Calculated properties

Calculations on FeMn [P4/mmm] with DFT (LDA) yield an energy gain of noncollinear order over the lowest collinear state of 46.9 meV per magnetic atom, an energy gain of noncollinear order at fixed geometry of 44.5 meV per magnetic atom, a stabilisation energy of non-coplanar magnetic order with respect to the lowest-energy planar or collinear order of 0.0 meV per magnetic atom, an energy gain ΔE of the lowest spin order identified, collinear or noncollinear, vs. the candidate's own order of 73.6 meV per magnetic atom, an angle between the nearest non-collinear spins of 155 ° and a net magnetic moment per magnetic atom with unconstrained spin directions of 0.67 μ_B.

With r²SCAN+rVV10, we obtain for Zn3O2(CO3) [C2] a volumetric mass density of 5.10 g/cm³, an E_hull (compound itself excluded from the hull) of 47 meV/atom and an atomisation energy per atom of 4.60 eV per atom.

With HSE06, with r²SCAN's spin-orbit correction, we obtain for MgSb2S4 [Pnma] (light: 520, lifetime: 1, gap: HSE06, bands: semilocal) a computed bandgap of the PV cell absorber of 1.89 eV.

With r²SCAN+U, we obtain for KCuCl3 [Cmcm] a volumetric mass density of 2.94 g/cm³ and an E_hull (compound itself excluded from the hull) of 20 meV/atom. Experimentally, KCuCl3 (monoclinic, P21/c) has a density of 2.86 g/cm³.

Calculations on MoScSbO6 [C2/c] with r²SCAN+rVV10 yield an average volume per atom of 12.7 Å^3/atom.

Calculations on pyrochlore thulium pyrogermanate with DFT-r2SCAN yield a volumetric mass density of 8.33 g/cm³ and an E_hull (compound itself excluded from the hull) of -60 meV/atom.

With r²SCAN+rVV10, we obtain for a (116)-oriented Be4P2S surface [I-4m2] a surface energy of 0.93 J/m^2.

Calculations on Hf2PdO5 [C2] with PET-MAD, harmonic, on a structure that the potential relaxed and DFT didn't yield a lowest Γ-point optical phonon frequency from a machine-learned potential (negative if imaginary) of 29 1/cm, a highest Γ-point phonon frequency without LO-TO splitting (machine-learning potential) of 779 1/cm, a lowest phonon frequency at cell-doubling wavevectors from a machine-learning potential (negative if imaginary) of 11 1/cm, a most negative phonon frequency (MLIP, 0 if no imaginary modes) of 0 1/cm, a highest phonon wavenumber calculated with a machine-learning force field of 786 1/cm and a MLIP-predicted mean phonon wavenumber of 356 1/cm.

With r²SCAN+U, we obtain for ReCeCl7 [P42/mmc] an energy of the lowest non-altermagnetic order relative to the lowest altermagnetic order of -16.1 meV per magnetic atom.

With DFT-r2SCAN, we obtain for VTi4N4 [I4/m] (NSP calculation) an average volume per atom of 10.2 Å^3/atom.

Calculations on YGdBaSiTe2 [P3m1] with DFT-r2SCAN (remark: the magnetic order is undecided) yield a maximum on-site magnetic moment of 7.06 μ_B, a magnetic polarization J of 0.00 T and an energy of the lowest non-ferromagnetic order relative to the ferromagnetic state of -3 meV per magnetic atom.

Calculations on MnRuO7S [P-1] with r²SCAN+U+rVV10 yield a volumetric mass density of 3.61 g/cm³ and an E_hull (compound itself excluded from the hull) of 69 meV/atom.